Simulation summary

BiSbS3 (C2/m)
functional: LDA
remark: doubtful: it includes the strain energy of another functional's geometry
formation energy: -0.34 eV atom⁻¹

ordered SnS$_{1.75}$Se$_{0.25}$ (Pm)
functional: PET-OMAD-S+D3(BJ) (machine-learned potential)
formation energy: -0.56 eV atom⁻¹

ZrGe$_2$O$_6$ (C222)
functional: GGA-PBE
remark: doubtful: it includes the strain energy of another functional's geometry
formation energy: -2.08 eV atom⁻¹

CuCdSSe (R3m)
functional: GGA-PBEsol
formation energy: -0.24 eV atom⁻¹

Mg3Al2SnO8 (Cm)
functional: MACE-MPA-0 (machine-learned potential)
formation energy: -2.72 eV atom⁻¹

Ti$_3$TaO$_8$ (C222)
functional: LDA
remark: doubtful: it includes the strain energy of another functional's geometry
formation energy: -3.36 eV atom⁻¹

Sn$_2$CSi (R3m)
functional: GGA-PBE
formation energy: 0.56 eV atom⁻¹

CSiGe$_2$ (R3m)
functional: SevenNet-0 (machine-learned potential)
formation energy: 0.46 eV atom⁻¹

Cr$_3$LiO$_8$ (Pnnm)
functional: r²SCAN+rVV10
remark: not the ground state; doubtful: it includes the strain energy of another functional's geometry
formation energy: -2.06 eV atom⁻¹

ordered GaP$_{0.75}$As$_{0.25}$ (Pm)
functional: PET-MAD-S 1.6+D3(BJ) (machine-learned potential)
formation energy: -0.48 eV atom⁻¹

ordered GeS$_{0.5}$Se$_{0.5}$ (Pmn2$_1$)
functional: rVV10
formation energy: -0.34 eV atom⁻¹

Ga$_2$InScO$_6$ (R3)
functional: GGA-PBE
remark: doubtful: it includes the strain energy of another functional's geometry
formation energy: -2.13 eV atom⁻¹

paraelectric hexagonal GaYO$_3$
functional: GGA-PBE
formation energy: -2.73 eV atom⁻¹

Nb$_3$V$_3$CN$_5$ (Cm)
functional: PET-OMAD-S (machine-learned potential)
formation energy: -1.14 eV atom⁻¹

RhLaGe$_3$ (I4mm)
functional: WC
formation energy: -0.82 eV atom⁻¹

TiTaNbMo3 (Cmm2)
functional: PET-OMat-S (machine-learned potential)
formation energy: -0.07 eV atom⁻¹